When the reaction Ru(EtCp)2* → Ru(cyclo[C(CH2CH3)CCHCHCH])(EtCp)* + H* on Ru(10-15) precovered with 11.8 H per nm² (simulation cell of 1.69 nm² in the surface plane) is calculated with harmonic transition-state theory on r²SCAN+rVV10//rev-vdW-DF2 (remark: the same calculation in rev-vdW-DF2 missed its lab check on clean surfaces' barriers; may be too fast, as any rise to the separated fragments isn't counted), the log10(reaction probability per collision from the gas) at 300 °C, site blocking by the layer ignored is 0.0. We ran harmonic transition-state theory on optB88-vdW//rev-vdW-DF2 on the dissociation of adsorbed MoOCl3 into adsorbed MoOCl2 and Cl on C2H5-precovered Mo(110) (3.6 C2H5 per nm²) (simulation cell of 1.12 nm² in the surface plane) (remark: the same calculation in rev-vdW-DF2 missed its lab check on clean surfaces' barriers; the layer rearranges into a higher form than its reference, and a lower one may exist; may be too fast, as any rise to the separated fragments isn't counted; further bonds break past the saddle) and found that its log10(reaction probability per collision from the gas) at 300 °C, site blocking by the layer ignored is 0.0.